| Formula | Symmetry | System | Method | E$_{vac}$ − E$_{F}$ [eV] |
|---|---|---|---|---|
| La5CoAu2 | Pbam | (010) surface, 6.2 Å film | r²SCAN+rVV10 | 3.09 |